First-principles data

monoclinic magnesium cadmium tin oxide MgCd3Sn2O8 in Pm
functional: DFT (PBEsol)
Voigt–Reuss–Hill shear modulus: 50.26 GPa
VRH-averaged elastic modulus E: 135.5 GPa
Γ-point frequency of the computational cell's topmost phonon branch: 603.1 cm^-1
enthalpy of mixing ΔH_mix from the Pbam end members Cd2SnO4 and Mg2SnO4: 13.76 meV atom⁻¹
Poisson's ratio (Hill): 0.348
isotropic aggregate V_P: 5.519 km/s

rhombohedral indium gallium arsenide In4GaAs5(11-20) slab in R3m, 6.4 Å film
functional: LAK
ionisation energy: 5.20 eV

V2Mo5 in C2/m
functional: r²SCAN+rVV10+SOC
average DOS within approximately ±0.2 eV of the Fermi level: 0.523 states/eV per atom

monoclinic W3ReS2Se6 in Pm, W-site vanadium (site 2 of 3), 1 in 6
functional: r²SCAN+D3(BJ)
a: 5.646 angstrom
b-axis length: 3.269 angstrom
unit-cell parameter c: 12.58 angstrom
mean distance between the dopant and its 6 nearest neighbours: 2.426 angstrom
ΔV/V (per-atom volumes): -2.096 %

MoRu4Co in P-6m2, (11-20) surface, 8.1 Å film
functional: r²SCAN+rVV10
work function: 4.34 eV

tetragonal Zn2Ga intermetallic in I4/mmm, Ga-site Ge, 1 in 9
functional: DFT (PBEsol)
average DOS within approximately ±0.4 eV of the Fermi level: 0.290 states/eV per atom

hexagonal YIrBi intermetallic in P-62m
functional: DFT (PBEsol)
average DOS within approximately ±0.2 eV of the Fermi level: 0.519 states/eV per atom
Voigt–Reuss–Hill shear modulus: 50.27 GPa
VRH-averaged elastic modulus E: 132.2 GPa
elastic stiffness coefficient c11: 193.9 GPa
elastic stiffness coefficient c12: 95.47 GPa
elastic stiffness coefficient c13: 86.96 GPa

tetragonal YRuIn5 intermetallic in P4/mmm, neutral Ru vacancy, 28-atom cell, from the pure elements
functional: DFT (r2SCAN)
defect formation enthalpy ΔH_f: 0.59 eV

tetragonal Be2SeTe(110) slab in I-42d, 7.6 Å film
functional: SevenNet-l3i5 (machine-learned potential)
specific surface energy: 0.38 J/m2

tetragonal zirconium titanium carbide Zr2TiC3 in I4/mmm, Ti-site W, 1 in 5
functional: HSE03
average DOS within approximately ±0.4 eV of the Fermi level: 0.160 states/eV per atom

tetragonal Zr8CN7 in P4/mmm, neutral Zr vacancy (site 2 of 4), 32-atom cell, from the pure elements
functional: SevenNet-0 (machine-learned potential)
defect formation enthalpy ΔH_f: 3.94 eV

cubic Mn2FeAl intermetallic in F-43m, neutral Mn on the Fe site, 32-atom cell
functional: DFT (r2SCAN)
average outward movement of the atoms coordinating the defect site: 0.053 angstrom
largest displacement of a host atom: 0.061 angstrom

tetragonal CoGa4Al intermetallic in I4/mcm, Al-site Pb, 1 in 4
functional: DFT (PBEsol)
ΔE_sub: 1.56 eV

strontium palladium silicide SrPd2Si2, (100) slab, about 8 Å thick, with Cu for the outermost Pd
functional: TM
average DOS within approximately ±0.2 eV of the Fermi level: 0.587 states/eV per atom

monoclinic GaAl5N4P2 in Cm, neutral P vacancy (site 2 of 2), 24-atom cell, from the pure elements
functional: MACE-MPA-0 (machine-learned potential)
defect formation enthalpy ΔH_f: 2.30 eV

Nb3V3Pt2 in R32, (10-10) surface, 6.1 Å film
functional: vdW-DF
remark: doubtful: it includes the strain energy of another functional's geometry
specific surface energy: 2.47 J/m2

La2ZrRh4Sb3 in P-4m2, neutral Sb vacancy (4-fold site), 30-atom cell
functional: WC
average DOS within approximately ±0.4 eV of the Fermi level: 0.745 states/eV per atom

SnGe4Se3Te2 in Cm, neutral Te-on-Ge antisite (site 4 of 4), 30-atom cell
functional: DFT (PBEsol)
average outward movement of the atoms coordinating the defect site: 0.243 angstrom
largest displacement of a host atom: 0.321 angstrom

beta-UCdO4(010) slab, 14.1 Å film
functional: LDA+SOC
ionisation energy: 6.88 eV

hexagonal nickel germanide (NiGe) in P6/mmm, (10-10) face, 14.3 Å film
functional: DFT-LDA
work function: 4.91 eV

monoclinic Hg2TeBr3 in P21/c, neutral Te vacancy, 24-atom cell, from the pure elements
functional: r²SCAN+D3(BJ)
defect formation enthalpy ΔH_f: 1.31 eV

monoclinic neodymium yttrium sulfide NdY3S6 in P21/m
functional: optPBE-vdW
remark: doubtful: it includes the strain energy of another functional's geometry
E_f: -2.31 eV per atom

tetragonal TaRhNiZn intermetallic in I-4m2, Ta-site Ti, 1 in 8
functional: PET-OMAD-S (machine-learned potential)
ΔE_sub: -0.68 eV

MoGe in P213
functional: PET-OMAD-S (machine-learned potential)
E_f: -0.21 eV per atom